Simulation summary

transition-state theory on RPBE//r2SCAN+rVV10 predicts that the etch step (*O)2SiF2 + HF(g) + H2O(g) → (*O)SiF3 + *OH + H2O(g) (HF breaking the Si-O back bond, with H2O as the proton's relay; once the site has reacted with 1 HF) on amorphous SiO₂ surface with 1.4 free OH/nm² (Si site with initial bond lengths Si-F 1.58, 1.58 Å and Si-O 1.59, 1.61 Å, breaking the 1.61 Å bond, 1.45 nm² cell) (remark: r2SCAN+rVV10 missed its lab check on barriers; one patch of a glass that a learned potential made; one site of one small amorphous model; the surface is metastable, as it has a lower form) has a log10 of the rate constant of crossing the barrier in s⁻¹ (from the adsorbed state, 25 °C) of -15.7, a log10 of the rate constant of crossing the barrier in s⁻¹ (from the adsorbed state, 250 °C) of -4.3 and a log10 of the rate constant of crossing the barrier in s⁻¹ (from the adsorbed state, 600 °C) of 1.8.